Calculated properties

[r²SCAN] tantalum(IV) carbide (TaC) (Fm-3m, cubic), added Pd atom, having replaced one C by kick-out, that C pushed off its site: Bader charge of Pd = -0.95 e, magnetic moment of Pd = 0 μB, relaxation volume = 22.1 Å³, shortest Pd-C distance = 2.04 Å, shortest Pd-Ta distance = 2.47 Å
[r²SCAN ΔSCF on r²SCAN+rVV10 geometries] bare (-111) surface of monoclinic ZrO2, Cl atom (in Cl5W; bonded to W, and to Zr of the surface; one of 2 alike) of reacted WCl6 (split into Cl5W (on O and Zr) and Cl (on Zr)), surface concentration Γ = 0.75 nm⁻² (remark: not checked against measurements; other products may be lower; less sure, as electrons probably drifted into a level that the hole pulls down): core-level Cl 2p3/2 binding-energy shift (relative to Cl bonded to W in gaseous WCl6) = -1.27 eV, final-state (screening) part of the Cl 2p3/2 shift (relative to Cl bonded to W in gaseous WCl6) = -0.96 eV
[DD-RSH-CAM] CuAu-ordered GaAlAs2 (P-4m2), Re on Al's site, an ordered alloy (remark: a charge may not be stable): highest stable charge = 2 e
[PBEsol on r²SCAN+rVV10 geometries] zero-bias junction of FE Hf0.5Zr0.5O2(001) (Pca2_1) with Ti-terminated TiN(111) on both sides, 8 cation planes thick, ordered alloy, rock-salt TiN strained to fit the film, abrupt single-domain model, polarization counted from cubic fluorite, with 1/2 N added for each outermost cation at its top interface, at the bottom electrode (remark: the same calculation in r2SCAN+rVV10 missed its lab check; a band edge is near the Fermi level in r2SCAN+rVV10, so carriers may spill into the film; electrons in the film probably pin an interface's barrier; includes any change in the interface's bonding): change in the electron barrier on polarization switching (pointing away from the electrode minus toward it) = 0.41 eV
[RPBE//rev-vdW-DF2] surface reaction CH2NH2_ads → CH2_ads + NH2_ads at the Co/Si-terminated (110) surface of CoSi2 (remark: not checked against measurements): reaction energy (each species adsorbed separately) = -0.83 eV
[B2GP-PLYP-D3(BJ)//ωB97X-D3(BJ)] gaseous GaMe2(iPr-amd), name: (N,N'-diisopropylacetamidinato)dimethylgallium (remark: not checked against measurements; the ion is at best metastable): anion vertical detachment energy = 0.24 eV
[r²SCAN on r²SCAN+rVV10 geometries] bare Ge(100), with buckled dimers (p(2×2)), Ti atom (bonded to 4 N, and to Ge of the surface) of intact adsorbed Ti(NMe2)4, coverage 0.78 per nm² (remark: less sure, as electrons probably drifted into a level that the hole pulls down): Bader charge of Ti (with the core hole, counting its charge) = 1.59 e, adsorbate's gain of Bader electrons with the core hole (which overstates the charge transfer) = 0.76
[r²SCAN] α-Al2O3 (R-3c), Cl on O's site next to La on Al's site, charge +1, atom: Al with 5 O at 1.78 to 2.01 Å and 1 Cl at 2.14 Å, 2.1 Å from the defect: Bader charge of Al (ground state) = 2.49 e, change in the Bader charge of Al (from the perfect crystal) = -0.02 e
[ωB97M-V//ωB97X-D3(BJ)] metathesis reaction NbBr5 + BCl3 → NbBr4Cl + BBrCl2 in the gas phase: Eckart tunneling factor at the highest transition state (100 °C) = 1, Eckart tunneling factor at the highest transition state (200 °C) = 1, Eckart tunneling factor at the highest transition state (300 °C) = 1, Eckart tunneling factor at the highest transition state (400 °C) = 1
[rev-vdW-DF2] CH3OH(a) → CH2OH(a) + H(a) on the Ru(0001) surface with a preadsorbed oxygen density of 5.9 atoms/nm², supercell area of 1.02 nm² (remark: this method missed its lab check on clean surfaces' barriers; the barrier may be too high, as the path starts above the reactants' lowest state): activation barrier from the adsorbed reactant = 1.02 eV, reverse activation barrier from the separately adsorbed products = 0.54 eV, energy of the transition state less that on the clean surface, both relative to the gas = 0.10 eV
[PBEsol on HSE06 geometries] wurtzite AlN (P63mc), Re on Al's site, charge -1, spin 5/2, about C3v symmetry: net spin on all the Al atoms = 0.60 electrons, net spin on all the N atoms = 1.24 electrons, net spin on all the Re atoms = 3.16 electrons
[RPBE//rev-vdW-DF2] elementary step SiH3Cl* → SiH3* + Cl* on NiSi(111) (Ni/Si termination) precovered with 1.9 cyclopentadienyl (Cp) per nm², supercell area of 1.54 nm² (remark: not checked against measurements; an adsorbed state may be short-lived): reaction energy (each species adsorbed separately) = -1.41 eV
[TASK on r²SCAN+rVV10 geometries] ferroelectric o-phase (Pca21) Hf0.5Zr0.5O2 (001) layer between two grounded Ag (110) contacts, single-domain ordered-alloy film of 8 cation layers, abrupt interfaces, fcc-Ag coherently strained to the film, cubic fluorite as the polarization reference (remark: the same calculation in r2SCAN+rVV10 missed its lab check; the electrode is strained by up to 6.8%; an electrode reconstructed; includes any change in the interface's bonding): change in the electron barrier on polarization switching (pointing away from the electrode minus toward it) = 0.51 eV
[transition-state theory on HSE06-D3(BJ)//r²SCAN+rVV10] pristine monoclinic HfO2(001), etch step SF6(g) → 2 F (each on 2 Hf) + SF4 (on 1 O), with the surface's O-Hf formed, and Hf-O parted (SF6 breaking its S-F bond), 1.06 nm² supercell (remark: not checked against measurements; the surface is metastable, as it has a lower form): log10 of the rate of crossing the barrier in s⁻¹ (from the gas at 1 Torr, per free site, 25 °C) = -16.4, log10 of the rate of crossing the barrier in s⁻¹ (from the gas at 1 Torr, per free site, 250 °C) = -7.8, log10 of the rate of crossing the barrier in s⁻¹ (from the gas at 1 Torr, per free site, 600 °C) = -3.0, log10 of the rate constant of crossing the barrier in s⁻¹ (from the adsorbed state, 25 °C) = -10.7, log10 of the rate constant of crossing the barrier in s⁻¹ (from the adsorbed state, 250 °C) = -0.2, log10 of the rate constant of crossing the barrier in s⁻¹ (from the adsorbed state, 600 °C) = 5.5
[r²SCAN] rhombohedral lanthanum aluminium oxide, magnesium dopant on an aluminum site paired with a nitrogen dopant on an oxygen site, lowest-energy configuration for each charge state (remark: rough, as the host's stress is far from linear; not checked against measurements): pressure coefficient of the transition level's height above the valence band (+3/+2) = -2 meV/GPa, pressure coefficient of the transition level's depth below the conduction band (+3/+2) = -4 meV/GPa
[HSE06] YAl3N4 (Cm, monoclinic), bismuth dopant on an yttrium site, ordered alloy: distance from the Bi atom to its nearest neighbour, N (charge -1) = 2.29 Å, displacement of the Bi atom from the lattice site (charge -1) = 0.27 Å